First-principles data

NbMoS4 (P-6m2), neutral Mo-on-Nb antisite, 24-atom cell, from the pure elements | optB88-vdW (remark: doubtful: it includes the strain energy of another functional's geometry) | formation energy 0.38 eV
(10-10) lithium hexafluorostannate surface (P-31m), t_film = 8.7 Å | RPBE | valence band maximum below the vacuum level 8.46 eV
Al3PSb2 (I-4m2), Ge-for-P substitution, substituted fraction x = 1/5 | SCAN (remark: doubtful: it includes the strain energy of another functional's geometry) | ΔE_sub 1.72 eV
(010) WMoGeSi3 surface (Amm2), t_film = 6.8 Å | r²SCAN | density of states within about 0.2 eV of the Fermi energy 0.634 states/eV per atom